We ran HSE06 on Hf-site In in ordered Hf₀.₅Zr₀.₅O₂ (P2₁) (an ordered alloy) (remark: not checked against measurements) and found that its most positive stable charge is 1 e and its minimum stable charge state is -1 e. When tetragonal (P42/nmc) HfO2 with Al on 6.25% of the cation sites and F on 3.12% of the anion sites (stress-free, one quasi-random Hf30Al2O62F2 cell) is calculated with PBEsol (remark: not checked against measurements), the shortest lattice parameter of the pseudocubic cell is 5.032 angstrom, the pseudocubic lattice parameter bpc, with apc ≤ bpc ≤ cpc is 5.041 angstrom and the longest cell edge in the pseudocubic setting is 5.179 angstrom. When a single germanium atom substituted into the molybdenum lattice 1.4 Å beneath the (100) face is calculated with rev-vdW-DF2 (remark: this method missed its lab check on pure metals; run without spin, though it may be magnetic), the ΔE_sub (Ge from Ge(s), Mo to Mo(s)) is 0.40 eV and the segregation energy E_seg with respect to the same type of site at a depth of 4.6 Å (negative if this site is favoured) is -0.03 eV. When an O atom (bonded to 2 In and 1 Zn; 3.07 Å from the defect) at an O vacancy (charge 0; the missing O was bonded to 3 In and 1 Zn; nearest metals In at 1.2 Å, Zn at 2.1 Å, In at 2.3 Å, In at 3.1 Å and In at 3.2 Å) in amorphous In-Zn mixed oxide with a molar In-to-Zn ratio of 1:2 is calculated with r2SCAN (remark: such values missed their lab check; a learned potential made the glass; the structure isn't a minimum in HSE06), the C_Q(¹⁷O) is -3.43 MHz and the electric field gradient asymmetry parameter is 0.64. When the gas-phase reaction AlH2(iPr) → AlH + C3H8 is calculated with transition-state theory on ωB97M(2)//PBE0-D3(BJ) (remark: not checked against measurements), the log10 of the first-order rate coefficient at the high-pressure limit, in s⁻¹, at 200 °C is -14.5, the log10 of the first-order rate coefficient at the high-pressure limit, in s⁻¹, at 300 °C is -9.7 and the log10 of the first-order rate coefficient at the high-pressure limit, in s⁻¹, at 400 °C is -6.4. When the reaction O-H* + MoO2Br2 → O-MoOBr2(OH)* on non-crystalline TiO₂ with 4.1 surface OH groups per square nanometer (1.46 nm² cell) is calculated with ωB97M-V//r2SCAN+rVV10 (remark: r2SCAN+rVV10 missed its lab check on barriers; a higher saddle may lie on the way; an unconfirmed saddle; one patch of a glass that a learned potential made), the activation energy from the adsorbed state is 1.15 eV and the transition-state level, with the zero of energy at the separated reactants is -0.23 eV. We ran transition-state theory on optB88-vdW//r2SCAN+rVV10 on the reaction HfCp(NMe2)3 → Hf(C5H5)(NMe2)2* + NMe2* (HfCp(NMe2)3 = (cyclopentadienyl)tris(dimethylamido)hafnium) at a full inhibitor layer of hexafluoroacetylacetone (enol) (bound by Hhfac → C5HO2F6* + ½ H2; 2.7 per nm²), less one molecule per cell, on bare copper(111) (1.48 nm² cell, gas at 10 Pa) (remark: not checked against measurements; an unconfirmed saddle; the inhibitors move aside, over an unknown barrier; with estimated vibrations) and found that its log10 k_fwd (k_fwd in s⁻¹, adsorbed reactant) at 250 °C is -5.1. We ran LAK with a full core hole on r2SCAN geometries on an O atom (neighbours Ga at 1.91 Å (which has 5 O), Zn at 1.98 Å (4 O), Zn at 2.06 Å (5 O), In at 2.08 Å (6 O); 3.38 Å from the defect) at an O vacancy (charge 0; the missing O was bonded to 2 In and 1 Zn; nearest metals In at 1.7 Å, Zn at 1.8 Å, In at 1.9 Å, In at 3.3 Å and Zn at 3.3 Å) in amorphous mixed oxide of indium, gallium and zinc in the atomic proportions 3:1:1 (1 eV broadening, energy scale calibrated to ZnO's measured peak) (remark: not checked against measurements; a learned potential made the glass; it may ionize in a larger cell; includes a lasting rearrangement of the glass) and found that its cross section at the 1st of 2 maxima in the O K-edge NEXAFS spectrum is 1.13 Mb and its oxygen K-edge photoabsorption cross section at peak 2 of 2 is 0.96 Mb. We ran PBEsol at r2SCAN's lattice on the complex formed by Al-site C and O-site N in alpha-Al₂O₃ (charge 0, C1 symmetry, local vibrational mode: the 2nd highest of 3) (remark: its lab check passed, but had no case like this) and found that its harmonic frequency ω is 1137 cm^-1. When Hf₀.₅Zr₀.₅O₂, polar orthorhombic phase (Pca21) ((011) film at +2% biaxial strain, one quasi-random Hf16Zr16O64 cell, single domain, axis 1 the long one and 3 along the polarization as counted from fluorite) is calculated with r2SCAN+rVV10, the frozen-ion piezoelectric stress coefficient e33 is 0.62 C/m², the relaxed-ion minus clamped-ion piezoelectric constant e33 is -2.37 C/m² and the clamped-ion elastic constant C33 is 418 GPa. When the gas-phase reaction Al(N(CH3)2)2I → AlH(N(CH3)2)I + CH3NCH2 is calculated with PBE0-D3(BJ) (remark: not checked against measurements), the molar reaction enthalpy at 298 K is 175.4 kJ mol⁻¹ and the entropy of reaction at 298 K and 1 bar is 172 J/(mol K). We ran scalar-relativistic MP2 on the Y–Zr pair (neutral atoms, isolated) (lowest electronic state found, spin-unrestricted) (remark: unlike r2SCAN's) and found that its twice the total spin projection (2S_z) at 1.6 Å is 1. When Heusler SnNi₂Mg is calculated with r2SCAN + SOC (remark: not checked against measurements), the AFS (sum of spin-up and spin-down) is 37.2 Å⁻², the ⟨vF⟩ is 7.10 ×10⁵ m/s and the density of states at the Fermi level is 0.475 states/(eV atom). We ran transition-state theory on optB88-vdW//r2SCAN+rVV10 on the reaction [C4H7O2]* + Ru(tmm)(CO)3 → [C4H7O2]Ru(tmm)(CO)2* + CO (Ru(tmm)(CO)3 = tricarbonyl(trimethylenemethane)ruthenium) at a full inhibitor layer of butanoic acid (bound by nPrCOOH + OH* → C4H7O2* + H2O; 0.7 per nm²) on methylated a-SiO₂ representing SiOCH, with surface densities of 2.8 nm⁻² for Si-CH₃ and 1.4 nm⁻² for OH (1.45 nm² cell, gas at 10 Pa) (remark: not checked against measurements; an unconfirmed saddle; one patch of a glass that a learned potential made; the slab may have a lower form; with estimated vibrations) and found that its log10 k_fwd (k_fwd in s⁻¹, adsorbed reactant) at 250 °C is -5.0. We ran ωB97M-V//ωB97X-D3(BJ) on the WF₂(OH)⁺ + F + 2e⁻ channel in electron ionization of gaseous WF₃(OH) (remark: not checked against measurements; a ground state's spin is unsure; spin-contaminated) and found that its thermochemical threshold Eth(0 K) is 13.14 eV. We ran r2SCAN-D4/SMD//B3LYP-D4 on the aqueous cleavage of the Si-O bond of Si(OCH3)2(CH=CH2)-OCH3 by acid hydrolysis with H3O⁺ (3 further explicit waters, etchant at 1 mol/L, associative path) (remark: this method missed its lab check; the change with temperature is unreliable; probably too high, as the hydronium must stay beside the bond) and found that its log10(k_Eyring/s⁻¹) per bond at 80 °C with 1 mol/L etchant is -0.2 and its log10(k_Eyring/s⁻¹) per bond at 160 °C with 1 mol/L etchant is 0.4.